DFT results

DD-PBE0 on HSE06 geometries gives the F–Zr complex (F_O–Zr_Hf) in ferroelectric orthorhombic hafnium(IV) oxide (charge 0, spin 1/2, on the O site with 3 Hf at a mean 2.10 Å, about C1 symmetry, nucleus: Zr with 6 O at 2.10 to 2.38 Å and 1 F at 2.21 Å, part of the defect and with the most spin) (remark: the electron may be partly the host's own) a net spin on the atom (in its Voronoi cell) of 0.499 electrons.

r2SCAN on HSE06 geometries gives the Cl–P complex (Cl_C–P_C) in 4H-carborundum (4H polytype, charge -1, spin 1/2, on the hexagonal site of C and the quasi-cubic site of C, about C1 symmetry, nucleus: P with 4 Si at 2.10 to 2.15 Å, part of the defect, 4.85 Å from the atom with the most spin) (remark: probably depends on the cell's size) a net spin on the atom (in its Voronoi cell) of 0.000 electrons.